Crystal & System & Functional & Result \\
\hline
single gas-phase pair of neutral Rh and In atoms & in the lowest electronic state located & scalar-relativistic r2SCAN & highest occupied orbital energy (1.4 Å apart) -4.00 eV; highest occupied orbital energy (1.5 Å apart) -3.93 eV; highest occupied orbital energy (1.6 Å apart) -3.98 eV; highest occupied orbital energy (1.8 Å apart) -3.82 eV; highest occupied orbital energy (2 Å apart) -3.99 eV; highest occupied orbital energy (2.2 Å apart) -4.24 eV \\
single gas-phase pair of neutral Be and Sn atoms & in the lowest electronic state located & scalar-relativistic r2SCAN & highest occupied orbital energy (0.9 Å apart) -5.52 eV; highest occupied orbital energy (1 Å apart) -5.48 eV; highest occupied orbital energy (1.1 Å apart) -5.37 eV; highest occupied orbital energy (1.2 Å apart) -5.20 eV; highest occupied orbital energy (1.3 Å apart) -5.00 eV; highest occupied orbital energy (1.4 Å apart) -4.79 eV \\
an isolated pair of neutral C and Zn atoms & lowest electronic state found & scalar-relativistic r2SCAN & highest occupied orbital energy (0.9 Å apart) -5.43 eV; highest occupied orbital energy (1 Å apart) -5.84 eV; highest occupied orbital energy (1.1 Å apart) -5.93 eV; highest occupied orbital energy (1.2 Å apart) -5.99 eV; highest occupied orbital energy (1.3 Å apart) -6.03 eV; highest occupied orbital energy (1.4 Å apart) -6.07 eV \\
single gas-phase pair of neutral Cd and Ir atoms & in the lowest electronic state located & scalar-relativistic r2SCAN & highest occupied orbital energy (0.4 Å apart) -4.21 eV; highest occupied orbital energy (0.45 Å apart) -4.94 eV; highest occupied orbital energy (0.5 Å apart) -4.88 eV; highest occupied orbital energy (0.6 Å apart) -6.23 eV; highest occupied orbital energy (0.7 Å apart) -6.14 eV; highest occupied orbital energy (0.8 Å apart) -6.27 eV \\
single gas-phase pair of neutral Zr and Tc atoms & in the lowest electronic state located & scalar-relativistic r2SCAN & highest occupied orbital energy (0.3 Å apart) -2.77 eV; highest occupied orbital energy (0.35 Å apart) -2.92 eV; highest occupied orbital energy (0.4 Å apart) -2.23 eV; highest occupied orbital energy (0.45 Å apart) -2.47 eV; highest occupied orbital energy (0.5 Å apart) -2.93 eV; highest occupied orbital energy (0.6 Å apart) -2.42 eV \\
an isolated pair of neutral Co and Br atoms & lowest electronic state found & scalar-relativistic r2SCAN & highest occupied orbital energy (1.2 Å apart) -5.68 eV; highest occupied orbital energy (1.3 Å apart) -4.98 eV; highest occupied orbital energy (1.4 Å apart) -4.52 eV; highest occupied orbital energy (1.5 Å apart) -4.23 eV; highest occupied orbital energy (1.6 Å apart) -4.67 eV; highest occupied orbital energy (1.8 Å apart) -4.66 eV \\
single gas-phase pair of neutral Se and Re atoms & in the lowest electronic state located & scalar-relativistic r2SCAN & highest occupied orbital energy (0.35 Å apart) -2.92 eV; highest occupied orbital energy (0.4 Å apart) -3.67 eV; highest occupied orbital energy (0.45 Å apart) -4.05 eV; highest occupied orbital energy (0.5 Å apart) -3.48 eV; highest occupied orbital energy (0.6 Å apart) -3.11 eV; highest occupied orbital energy (0.7 Å apart) -3.25 eV \\
single gas-phase pair of neutral Kr and Mo atoms & in the lowest electronic state located & scalar-relativistic r2SCAN & highest occupied orbital energy (3.5 Å apart) -4.61 eV \\
single gas-phase pair of neutral Ca and Ru atoms & in the lowest electronic state located & scalar-relativistic r2SCAN & highest occupied orbital energy (0.25 Å apart) -5.59 eV; highest occupied orbital energy (0.3 Å apart) -5.26 eV; highest occupied orbital energy (0.35 Å apart) -5.23 eV; highest occupied orbital energy (0.4 Å apart) -5.79 eV; highest occupied orbital energy (0.45 Å apart) -4.48 eV; highest occupied orbital energy (0.5 Å apart) -3.59 eV \\
single gas-phase pair of neutral C and V atoms & in the lowest electronic state located & scalar-relativistic r2SCAN & highest occupied orbital energy (1.4 Å apart) -3.78 eV \\
single gas-phase pair of neutral Co and Ag atoms & in the lowest electronic state located & scalar-relativistic r2SCAN & highest occupied orbital energy (0.3 Å apart) -5.63 eV; highest occupied orbital energy (0.35 Å apart) -5.91 eV; highest occupied orbital energy (0.4 Å apart) -5.85 eV; highest occupied orbital energy (0.45 Å apart) -5.30 eV; highest occupied orbital energy (0.5 Å apart) -5.80 eV; highest occupied orbital energy (0.6 Å apart) -4.69 eV \\
single gas-phase pair of neutral Ar and Re atoms & in the lowest electronic state located & scalar-relativistic r2SCAN & highest occupied orbital energy (0.3 Å apart) -5.84 eV; highest occupied orbital energy (0.35 Å apart) -5.59 eV; highest occupied orbital energy (0.4 Å apart) -5.29 eV; highest occupied orbital energy (0.45 Å apart) -5.29 eV; highest occupied orbital energy (0.5 Å apart) -5.45 eV; highest occupied orbital energy (0.6 Å apart) -5.85 eV \\
single gas-phase pair of neutral Cl and Ru atoms & in the lowest electronic state located & scalar-relativistic r2SCAN & highest occupied orbital energy (0.25 Å apart) -5.57 eV; highest occupied orbital energy (0.3 Å apart) -5.25 eV; highest occupied orbital energy (0.35 Å apart) -5.91 eV; highest occupied orbital energy (0.4 Å apart) -5.41 eV; highest occupied orbital energy (0.45 Å apart) -5.59 eV; highest occupied orbital energy (0.5 Å apart) -5.81 eV \\
an isolated pair of neutral O and K atoms & lowest electronic state found & scalar-relativistic r2SCAN & highest occupied orbital energy (0.1 Å apart) -2.91 eV; highest occupied orbital energy (0.125 Å apart) -2.23 eV; highest occupied orbital energy (0.15 Å apart) -1.98 eV; highest occupied orbital energy (0.2 Å apart) -2.11 eV; highest occupied orbital energy (0.25 Å apart) -2.42 eV; highest occupied orbital energy (0.3 Å apart) -2.52 eV \\
an isolated pair of neutral N and Al atoms & lowest electronic state found & scalar-relativistic r2SCAN & highest occupied orbital energy (0.7 Å apart) -5.70 eV; highest occupied orbital energy (0.8 Å apart) -5.80 eV; highest occupied orbital energy (0.9 Å apart) -5.96 eV; highest occupied orbital energy (1 Å apart) -6.24 eV; highest occupied orbital energy (1.1 Å apart) -6.71 eV; highest occupied orbital energy (1.2 Å apart) -6.89 eV \\
single gas-phase pair of neutral Cu and Bi atoms & in the lowest electronic state located & scalar-relativistic r2SCAN & highest occupied orbital energy (0.35 Å apart) -3.89 eV; highest occupied orbital energy (0.4 Å apart) -2.91 eV; highest occupied orbital energy (0.45 Å apart) -4.88 eV; highest occupied orbital energy (0.5 Å apart) -4.90 eV; highest occupied orbital energy (0.6 Å apart) -5.40 eV; highest occupied orbital energy (0.7 Å apart) -6.22 eV \\
single gas-phase pair of neutral Ca and Zn atoms & in the lowest electronic state located & scalar-relativistic r2SCAN & highest occupied orbital energy (0.2 Å apart) -3.71 eV; highest occupied orbital energy (0.25 Å apart) -3.75 eV; highest occupied orbital energy (0.3 Å apart) -3.71 eV; highest occupied orbital energy (0.35 Å apart) -5.09 eV; highest occupied orbital energy (0.4 Å apart) -5.45 eV; highest occupied orbital energy (0.45 Å apart) -4.42 eV \\
single gas-phase pair of neutral As and Pb atoms & in the lowest electronic state located & scalar-relativistic r2SCAN & highest occupied orbital energy (0.8 Å apart) -2.24 eV; highest occupied orbital energy (0.9 Å apart) -2.34 eV; highest occupied orbital energy (1 Å apart) -2.65 eV; highest occupied orbital energy (1.1 Å apart) -3.08 eV; highest occupied orbital energy (1.2 Å apart) -3.53 eV; highest occupied orbital energy (1.3 Å apart) -3.97 eV \\
an isolated pair of neutral Ar and Bi atoms & lowest electronic state found & scalar-relativistic r2SCAN & highest occupied orbital energy (0.3 Å apart) -2.88 eV; highest occupied orbital energy (0.35 Å apart) -3.44 eV; highest occupied orbital energy (0.4 Å apart) -2.98 eV; highest occupied orbital energy (0.45 Å apart) -2.01 eV; highest occupied orbital energy (0.5 Å apart) -2.85 eV; highest occupied orbital energy (0.6 Å apart) -3.28 eV \\
single gas-phase pair of neutral Cs and Hg atoms & in the lowest electronic state located & scalar-relativistic r2SCAN & highest occupied orbital energy (1.5 Å apart) -2.45 eV; highest occupied orbital energy (1.6 Å apart) -2.40 eV; highest occupied orbital energy (1.8 Å apart) -2.25 eV; highest occupied orbital energy (2 Å apart) -2.08 eV; highest occupied orbital energy (2.2 Å apart) -1.92 eV; highest occupied orbital energy (2.4 Å apart) -1.79 eV \\
single gas-phase pair of neutral Ca and Xe atoms & in the lowest electronic state located & scalar-relativistic r2SCAN & highest occupied orbital energy (2 Å apart) -3.02 eV; highest occupied orbital energy (2.2 Å apart) -3.04 eV; highest occupied orbital energy (2.4 Å apart) -3.06 eV; highest occupied orbital energy (2.6 Å apart) -3.10 eV; highest occupied orbital energy (2.8 Å apart) -3.17 eV; highest occupied orbital energy (3 Å apart) -3.25 eV \\
an isolated pair of neutral Cr and Cs atoms & lowest electronic state found & scalar-relativistic r2SCAN & highest occupied orbital energy (0.7 Å apart) -4.38 eV; highest occupied orbital energy (0.8 Å apart) -3.85 eV; highest occupied orbital energy (0.9 Å apart) -4.06 eV; highest occupied orbital energy (1 Å apart) -4.69 eV; highest occupied orbital energy (1.1 Å apart) -4.58 eV; highest occupied orbital energy (1.2 Å apart) -4.02 eV \\
single gas-phase pair of neutral Mg and La atoms & in the lowest electronic state located & scalar-relativistic r2SCAN & highest occupied orbital energy (2 Å apart) -2.92 eV; highest occupied orbital energy (2.2 Å apart) -2.63 eV; highest occupied orbital energy (2.4 Å apart) -3.01 eV; highest occupied orbital energy (2.6 Å apart) -3.06 eV; highest occupied orbital energy (2.8 Å apart) -3.14 eV \\
an isolated pair of neutral Ar and Cr atoms & lowest electronic state found & scalar-relativistic r2SCAN & highest occupied orbital energy (0.2 Å apart) -7.23 eV; highest occupied orbital energy (0.25 Å apart) -5.30 eV; highest occupied orbital energy (0.3 Å apart) -4.77 eV; highest occupied orbital energy (0.35 Å apart) -4.17 eV; highest occupied orbital energy (0.4 Å apart) -3.05 eV; highest occupied orbital energy (0.45 Å apart) -4.81 eV \\
single gas-phase pair of neutral Sb and Cs atoms & in the lowest electronic state located & scalar-relativistic r2SCAN & highest occupied orbital energy (2.4 Å apart) -3.68 eV; highest occupied orbital energy (2.6 Å apart) -3.39 eV; highest occupied orbital energy (2.8 Å apart) -3.15 eV; highest occupied orbital energy (3 Å apart) -2.95 eV \\
single gas-phase pair of neutral Ne and Zr atoms & in the lowest electronic state located & scalar-relativistic r2SCAN & highest occupied orbital energy (0.5 Å apart) -4.51 eV; highest occupied orbital energy (0.6 Å apart) -2.40 eV; highest occupied orbital energy (0.7 Å apart) -3.32 eV; highest occupied orbital energy (0.8 Å apart) -2.87 eV; highest occupied orbital energy (0.9 Å apart) -3.72 eV; highest occupied orbital energy (1 Å apart) -3.66 eV \\
single gas-phase pair of neutral He and Ir atoms & in the lowest electronic state located & scalar-relativistic r2SCAN & highest occupied orbital energy (2.4 Å apart) -5.20 eV; highest occupied orbital energy (2.6 Å apart) -5.20 eV; highest occupied orbital energy (2.8 Å apart) -5.20 eV \\
single gas-phase pair of neutral N and K atoms & in the lowest electronic state located & scalar-relativistic r2SCAN & highest occupied orbital energy (1.4 Å apart) -4.55 eV; highest occupied orbital energy (1.5 Å apart) -4.37 eV; highest occupied orbital energy (1.6 Å apart) -4.21 eV; highest occupied orbital energy (1.8 Å apart) -3.27 eV; highest occupied orbital energy (2 Å apart) -2.80 eV; highest occupied orbital energy (2.2 Å apart) -2.45 eV \\
single gas-phase pair of neutral As and Ag atoms & in the lowest electronic state located & scalar-relativistic r2SCAN & highest occupied orbital energy (1.4 Å apart) -5.56 eV; highest occupied orbital energy (1.5 Å apart) -5.65 eV; highest occupied orbital energy (1.6 Å apart) -5.62 eV; highest occupied orbital energy (1.8 Å apart) -5.56 eV; highest occupied orbital energy (2 Å apart) -5.55 eV; highest occupied orbital energy (2.2 Å apart) -5.57 eV \\
single gas-phase pair of neutral Cl and La atoms & in the lowest electronic state located & scalar-relativistic r2SCAN & highest occupied orbital energy (2 Å apart) -2.62 eV; highest occupied orbital energy (2.2 Å apart) -2.88 eV \\
an isolated pair of neutral Cd and Hf atoms & lowest electronic state found & scalar-relativistic r2SCAN & highest occupied orbital energy (2.6 Å apart) -4.20 eV; highest occupied orbital energy (2.8 Å apart) -4.08 eV \\
an isolated pair of neutral Rh and Pt atoms & lowest electronic state found & scalar-relativistic r2SCAN & highest occupied orbital energy (0.9 Å apart) -5.05 eV; highest occupied orbital energy (1 Å apart) -5.25 eV; highest occupied orbital energy (1.1 Å apart) -5.19 eV; highest occupied orbital energy (1.2 Å apart) -4.88 eV; highest occupied orbital energy (1.3 Å apart) -3.59 eV; highest occupied orbital energy (1.4 Å apart) -4.05 eV \\